First-principles data

When orthorhombic ZnAl$_2$GeN$_4$ (Pmn2$_1$) is calculated with r2SCAN+rVV10, the ρ$_{calc}$ is 4.76 g/cm^3, the energy above the convex hull of competing phases is -3 meV per atom and the atomization energy per atom is 5.09 eV/atom.
When rhombohedral Sc$_3$Te$_2$S$_2$ (R-3m) is calculated with DFT (r2SCAN), the ρ$_{calc}$ is 4.51 g/cm^3, the energy above the convex hull of competing phases is 122 meV per atom, the atomization energy per atom is 4.94 eV/atom and the DOS at E$_F$ is 0.26 per eV per atom.
When Ta3GaN (Pm-3m) is calculated with DFT (r2SCAN), the ρ$_{calc}$ is 13.89 g/cm^3, the atomization energy per atom is 6.62 eV/atom and the DOS at E$_F$ is 1.032 per eV per atom.
When TiTaSe (P4/nmm) is calculated with DFT (r2SCAN), the ρ$_{calc}$ is 8.91 g/cm^3, the energy above the convex hull of competing phases is 5 meV per atom, the atomization energy per atom is 5.91 eV/atom and the DOS at E$_F$ is 0.55 per eV per atom.
When hexagonal La$_5$CoPb$_3$ (P6$_3$/mcm) is calculated with DFT (r2SCAN), the ρ$_{calc}$ is 7.88 g/cm^3, the energy above the convex hull of competing phases is 81 meV per atom, the atomization energy per atom is 4.24 eV/atom and the DOS at E$_F$ is 0.47 per eV per atom.
We ran r2SCAN+rVV10 on monoclinic Ge(SeO$_4$)$_2$ (C2/c) and found that its ρ$_{calc}$ is 4.03 g/cm^3, its energy above the convex hull of competing phases is 159 meV per atom and its atomization energy per atom is 3.75 eV/atom.
When Ba3Cu2O5 (Immm) is calculated with r2SCAN+U, the ρ$_{calc}$ is 6.31 g/cm^3 and the energy above the convex hull of competing phases is 25 meV per atom.
When orthorhombic La$_5$Pd$_2$Ga$_3$ (Cmcm) is calculated with DFT (r2SCAN), the ρ$_{calc}$ is 7.03 g/cm^3, the energy above the convex hull of competing phases is 64 meV per atom, the atomization energy per atom is 4.33 eV/atom and the DOS at E$_F$ is 0.70 per eV per atom.
We ran r2SCAN+U+rVV10 on trigonal Co$_4$Ta$_2$O$_9$ (P-3c1) and found that its ρ$_{calc}$ is 7.57 g/cm^3 and its energy above the convex hull of competing phases is 4 meV per atom.
When orthorhombic Ag$_2$GeTe$_2$S (Cmc2$_1$) is calculated with r2SCAN+rVV10, the ρ$_{calc}$ is 5.82 g/cm^3, the energy above the convex hull of competing phases is 59 meV per atom and the atomization energy per atom is 3.17 eV/atom.
When hexagonal PaSc (P-6m2) is calculated with r2SCAN+rVV10, the ρ$_{calc}$ is 9.64 g/cm^3, the energy above the convex hull of competing phases is 86 meV per atom, the atomization energy per atom is 5.45 eV/atom and the DOS at E$_F$ is 1.85 per eV per atom.
When Ag2GaAlO4 (P-3m1) is calculated with DFT (r2SCAN), the ρ$_{calc}$ is 6.80 g/cm^3, the energy above the convex hull of competing phases is 8 meV per atom and the atomization energy per atom is 4.74 eV/atom.